First-principles data

Q: What does r2SCAN give for the (100) surface of Sb5Se5S2 (C2/m) (6.6 Å film) (remark: doubtful)?
A: The density of states within about 0.2 eV of the Fermi level is 0.250 states/eV per atom.

Q: What does r2SCAN give for Te substituting for Ga in zinc-blende GaN (F-43m) (1 in 16) (remark: doubtful: the moment doesn't fit the electron count, so bands are partly filled on this k-mesh)?
A: The net spin moment of the cell is 0.704 μB and the largest spin moment on one atom is 0.112 μB.